Calculated properties

| compound | system | functional | remark | O K-edge absorption onset at a cross section of 0.25 Mb [eV] | centre of gravity of the oxygen K-edge X-ray absorption spectrum over 528–548 eV [eV] | photon energy hν of the single maximum in the O K-edge photoabsorption cross-section [eV] |
|---|---|---|---|---|---|---|
| amorphous InGaZnO4 (cooled at 270 K/ps) | mean spectrum of 8 random O atoms, defect-free, quenched sample 3, 1 eV broadening, energy scale calibrated to ZnO's measured peak | LAK with a full core hole on r2SCAN geometries | such values missed their lab check; a learned potential made the glass | 531.70 | 538.37 | 534.3 |